Simulation summary

When the neutral point defect v_Mn (site 4 of 4) in TiTa3Mn8 in P3m1, #156 (36-atom cell, from the pure elements) is calculated with PET-OMat-S (machine-learned potential), the energy of formation is 2.22 eV.

We ran DFT-LDA on the neutral point defect S_Se (site 1 of 2) in Mo2S3Se in R3m, #160 (36-atom cell, from the pure elements) (remark: doubtful: it includes the strain energy of another functional's geometry) and found that its energy of formation is -0.64 eV.

We ran r²SCAN+SOC on SrAu2ZnSn in I-4m2, #119 and found that its calculated bandgap is 0.00 eV.

We ran r²SCAN+rVV10 on the neutral point defect In_Ni in Ni3AuIn2 in P-6m2, #187 (36-atom cell, from the pure elements) and found that its energy of formation is 0.45 eV.

When the point defect Bi_Si in orthorhombic SiS2 (1 in 16) is calculated with HSE06 hybrid DFT, the calculated largest energy gap near the Fermi level is 2.413 eV, the calculated occupied-unoccupied gap is 1.116 eV, the total spin magnetic moment of the cell is 1 Bohr magnetons and the maximum site-projected spin moment is 0.287 Bohr magnetons.

We ran DFT (PBEsol) on a thin film exposing the (001) face of CrIr2 (about 8 Å thick ({0001} on the underlying hexagonal axes), with Au for the outermost Ir) (remark: doubtful) and found that its near-Fermi-level density of states (DOS, window half-width ≈ 0.2 eV) is 0.947 states/eV per atom, its spin polarization near EF is 6.03 % and its maximum site-projected spin moment is 2.182 Bohr magnetons.

We ran AM05 on a neutral Mg interstitial in KMg4Bi3 in P4/mmm (32-atom cell, from the pure elements) (remark: doubtful: it includes the strain energy of another functional's geometry) and found that its energy of formation is 0.67 eV.

When a (10-10)-oriented Ca3CuIn3Si2 surface in P-62m, #189 (18.7 Å film) is calculated with HSE03 (remark: doubtful: it includes the strain energy of another functional's geometry), the specific surface energy is 0.87 J/m^2.

When Au6InSn3 in Cmc2_1, #36 is calculated with PET-OMat-S (machine-learned potential), the mean atomic volume is 21.9 A^3/atom.

We ran r2SCAN meta-GGA on Ta3Nb3W in Cm, #8 and found that its mean atomic volume is 17.7 A^3/atom.

When the (10-10) surface of CePtIn in P-62m (13.0 Å film) is calculated with DFT (PBEsol), the specific surface energy is 1.45 J/m^2.

When the neutral point defect v_Cd in KAgCdS2 in P2/c, #13 (30-atom cell, from the pure elements) is calculated with DFT (PBEsol), the energy of formation is 2.40 eV.